DFT results

Formula & Space group & Method & Result \\
\hline
NiPu2ZrS5 & Cmc21 & r2SCAN & largest local spin moment inside an integration sphere 4.78 Bohr magnetons; mean spin-splitting energy over the uppermost 1 eV of the occupied bands 0.008 eV; avg. spin splitting (CBM to CBM + 1 eV) 0.006 eV; maximum current spin polarization 11 % \\
monoclinic V$_2$Pd$_8$Sn & C2/m & r2SCAN & largest local spin moment inside an integration sphere 1.75 Bohr magnetons \\
monoclinic Li$_5$MoO$_5$ & C2/m & r2SCAN+U & largest local spin moment inside an integration sphere 0.50 Bohr magnetons \\
monoclinic Tl$_2$CoBr$_2$F$_2$ & C2/m & r2SCAN+U+rVV10 & largest local spin moment inside an integration sphere 2.53 Bohr magnetons \\
monoclinic Sc$_8$Fe$_2$Al & C2/m & r2SCAN & largest local spin moment inside an integration sphere 1.92 Bohr magnetons \\
tetragonal Fr$_2$MnCl$_4$ & I4/mmm & r2SCAN+U+rVV10 & largest local spin moment inside an integration sphere 4.47 Bohr magnetons \\
Rb5CmO4 & Pmmn & r2SCAN+rVV10 & largest local spin moment inside an integration sphere 6.12 Bohr magnetons \\
monoclinic Ni$_2$RuRh & Cm & r2SCAN & largest local spin moment inside an integration sphere 0.26 Bohr magnetons \\